Calculated properties

Task: estimate the LDA result for SbS₂ (Pa-3).
Answer: theoretical band gap 0.00 eV